When Ni$_2$GaP (P2$_1$/c, #14) is calculated with r2SCAN meta-GGA, the Ni-3d N(E$_F$) per eV per Ni atom is 0.35, the Ga-4s N(E$_F$) per eV per Ga atom is 0.062, the Ga-4p N(E$_F$) per eV per Ga atom is 0.15 and the P-3p N(E$_F$) per eV per P atom is 0.25. When NiV(BO$_3$)$_2$ (P$\bar{1}$, #2) is calculated with r2SCAN+U, the hole effective mass at 13° from the b axis is 5.9 m_e, the m$_h$* at 3° from [10$\bar{1}$] is 13 m_e and the m* of holes at 26° from the normal to (100) is 28 m_e. We ran r2SCAN meta-GGA on CuZnF$_5$ (C2/c, #15) and found that its conduction-band effective mass at 3° from [101] is 1.7 m_e, its conduction-band effective mass at 3° from [10$\bar{1}$] is 7.9 m_e and its electron mass parallel to the b-axis is 12 m_e. We ran r2SCAN meta-GGA on ordered Hf$_{0.75}$Zr$_{0.25}$As (P3m1, #156) and found that its interband contribution to ε$_2$ at 3 eV is 9.6 and its interband contribution to ε$_2$ at 5 eV is 10. We ran r2SCAN meta-GGA on Hf$_2$Cu$_4$ZnAl (P$\bar{3}$m1, #164) and found that its interband contribution to ε$_2$ at 0.5 eV is 43, its interband contribution to ε$_2$ at 0.75 eV is 31, its interband contribution to ε$_2$ at 1 eV is 28, its interband contribution to ε$_2$ at 1.25 eV is 22, its interband contribution to ε$_2$ at 1.5 eV is 20 and its interband contribution to ε$_2$ at 2 eV is 17. We ran r2SCAN+rVV10 on Ag$_2$HgGeSe$_4$ (I$\bar{4}$2m, #121) and found that its n(Ag 4d) per atom summed over filled states is 9.8, its band center ε_4d − E$_F$ of occupied Ag states is -3.49 eV, its n(Hg 5d) per atom summed over filled states is 10, its band center ε_5d − E$_F$ of occupied Hg states is -6.92 eV, its n(Ge 4s) per atom summed over filled states is 1.3 and its band center ε_4s − E$_F$ of occupied Ge states is -10.05 eV. We ran r2SCAN+rVV10 on KHBr (C2/m) and found that its minimum H–H interatomic distance is 0.75 Å, its nearest-neighbour H–Br distance is 2.94 Å and its nearest-neighbour K–H distance is 3.02 Å. We ran r2SCAN meta-GGA on Ca3Pd2Ag3 (P-62m) and found that its reflectance at a wavelength of 450 nm is 47 %, its reflectance at a wavelength of 550 nm is 62 %, its reflectance at a wavelength of 633 nm is 63 % and its reflectance at a wavelength of 650 nm is 62 %. When YRu$_2$SiC (Cmcm, #63) is calculated with r2SCAN meta-GGA, the absorption cross section per unit volume of a small sphere in water from 400 to 700 nm is 14 μm²/μm³ and the absorption cross section per unit volume of a small sphere in water from 700 to 1350 nm is 6.8 μm²/μm³. We ran r2SCAN meta-GGA on Zr$_3$Fe (C2/m, #12) and found that its Zr-4d N(E$_F$) per eV per Zr atom is 0.89 and its Fe-3d N(E$_F$) per eV per Fe atom is 0.57. When La2Mg4IrPt (Amm2) is calculated with r2SCAN meta-GGA, the N(E$_F$) is 0.58 per eV per atom. When DyHg (Pm$\bar{3}$m, #221) is calculated with r2SCAN meta-GGA, the Bader volume averaged over Dy sites is 18.3 Å³ and the Bader volume averaged over Hg sites is 31.9 Å³. We ran r2SCAN meta-GGA on NiIr$_2$Te$_4$ (Fd$\bar{3}$m, #227) and found that its nearest-neighbour Ni–Te distance is 2.47 Å and its nearest-neighbour Ir–Te distance is 2.66 Å. When Na3Co(CO3)(PO4) (P21) is calculated with r2SCAN+U, the EFG tensor eigenvalue V$_{zz}$ for P is 0.34 ×10²¹ V/m² and the η$_Q$(P) is 0.95. When MoPd$_3$ (R$\bar{3}$m, #166) is calculated with r2SCAN meta-GGA, the Mo-4d N(E$_F$) per eV per Mo atom is 1.56 and the Pd-4d N(E$_F$) per eV per Pd atom is 0.92. We ran r2SCAN + spin-orbit coupling on Li$_3$TaS$_4$ (P$\bar{4}$3m, #215) and found that its energy separation of the spin-split valence bands is 0.00 meV and its CB spin splitting is 0.00 meV. When Li4InF7 (F-43m) is calculated with r2SCAN meta-GGA, the n(In 5s) per atom summed over filled states is 0.4, the occupied In 5s band center relative to the valence band maximum is -3.52 eV, the n(In 5p) per atom summed over filled states is 0.5, the occupied In 5p band center relative to the valence band maximum is -2.02 eV, the n(F 2p) per atom summed over filled states is 5.8 and the occupied F 2p band center relative to the valence band maximum is -0.91 eV. When HoPt$_3$ (Pm$\bar{3}$m, #221) is calculated with r2SCAN meta-GGA, the bulk modulus K is 194 GPa. We ran r2SCAN meta-GGA on Li$_2$RaGeS$_4$ (I$\bar{4}$2m, #121) and found that its r2SCAN E$_g$ w/o SOC is 2.69 eV. When Ag3Zn4 (I4/mmm) is calculated with r2SCAN meta-GGA, the Ag-4d N(E$_F$) per eV per Ag atom is 0.036 and the Zn-3d N(E$_F$) per eV per Zn atom is 0.005. We ran r2SCAN meta-GGA on Ac$_2$AsH$_2$I (P$\bar{3}$m1, #164) and found that its energy offset between the first and second valence bands is 0.27 eV. When Hf$_2$PtGa$_2$ (P4/mbm, #127) is calculated with r2SCAN meta-GGA, the ρλ along the worst axis is 40.4 ×10⁻¹⁶ Ω m². We ran r2SCAN+rVV10 on CsAlBr4 (Pnma) (remark: elastically unstable) and found that its mass density is 3.64 g/cc. We ran r2SCAN meta-GGA on ScNi$_4$Zn$_2$ (I4/mmm, #139) and found that its stiffness coefficient c$_{11}$ is 196 GPa, its stiffness coefficient c$_{12}$ is 166 GPa, its stiffness coefficient c$_{13}$ is 104 GPa, its stiffness coefficient c$_{33}$ is 250 GPa, its stiffness coefficient c$_{44}$ is 47.8 GPa and its stiffness coefficient c$_{66}$ is 64.8 GPa.